First-principles data

Compound & Case & Theory & Remark & Result \\
\hline
NiCl2 adsorbed on Ni-terminated δ-Ni2Si(100) (axes b < a < c) precovered with 22.9 Ni per nm² & surface cell area 1.05 nm² & rev-vdW-DF2 & a bond is so stretched that an adsorbate may be little more than its pieces; an adsorbed state may be short-lived; it may split as it lands & minimum Ni-Ni bond length between adsorbate and surface 2.38 Å; shortest Cl–Ni bond length between adsorbate and surface 2.21 Å; d(Ni–Cl) in the adsorbate 2.58 Å \\
adsorbed Ni(CH2CHCH2)2 on NiAl(110) (mixed Al/Ni termination, CH3CH(CH2)CH3 precoverage 2.1 nm⁻²) & surface cell area 0.94 nm² & rev-vdW-DF2 & - & minimum Ni-Ni bond length between adsorbate and surface 2.50 Å; shortest Ni–Al bond length between adsorbate and surface 2.52 Å; shortest C–Ni bond length between adsorbate and surface 2.13 Å; shortest C–Al bond length between adsorbate and surface 2.27 Å; maximum Ni–C bond distance in the adsorbate 2.21 Å; r_max(C–C), adsorbate-internal bonds 1.49 Å \\